Computed values

[HSE06] Hf5Zn2Al (I4/mmm): formation enthalpy = -0.2 eV atom⁻¹
[r2SCAN] SrZnGe2O6 (R-3): CBM effective mass = 0.38 mₑ
[vdW-DF2] Co4Ni3Cu (P2/m): average DOS within approximately ±0.2 eV of the Fermi level = 1.024 states/eV per atom, spin polarization near the Fermi level = -70.90 %, largest atomic spin magnetic moment = 1.681 μB
[DD-r2SCANH] Ba4PBiS (I4mm), at 1 GPa: computed energy gap = 1.2 eV
[HSE06] TaSn4S6Se4 (P3m1): average DOS within approximately ±0.4 eV of the Fermi level = 0.123 states/eV per atom
[PBEsol] MnCo4MgAl2 (Pmmm): vL (polycrystal) = 6.884 km s⁻¹, polycrystalline transverse sound velocity = 3.998 km s⁻¹, θD from the mean sound velocity = 584.0 K
[r2SCAN] ScTi2As (Cmcm), on the lattice of ScZr2As: average DOS within approximately ±0.2 eV of the Fermi level = 1.234 states/eV per atom, polycrystalline shear modulus in the Voigt-Reuss-Hill approximation = 42.98 GPa, E_VRH = 101.5 GPa, νH = 0.181, vL (polycrystal) = 5.094 km s⁻¹, polycrystalline transverse sound velocity = 3.179 km s⁻¹
[PET-OMAD-S (machine-learned potential)] ZnSc3AsTe4 (P1): polycrystalline shear modulus in the Voigt-Reuss-Hill approximation = 5.82 GPa, E_VRH = 16.17 GPa, νH = 0.389, vL (polycrystal) = 2.660 km s⁻¹, polycrystalline transverse sound velocity = 1.134 km s⁻¹, θD from the mean sound velocity = 120.2 K
[PBEsol] CoPtNi2Si5 (P3m1): mean atomic volume = 13 Å3/atom
[HISS] TiNb15 (Pm-3m): average DOS within approximately ±0.4 eV of the Fermi level = 1.159 states/eV per atom
[HSE06] Al2CuAgO4 (P-6m2): computed energy gap = 2.4 eV
[HSE06] TaIr3Al2 (P4/mmm), at 5 GPa: mean atomic volume = 14 Å3/atom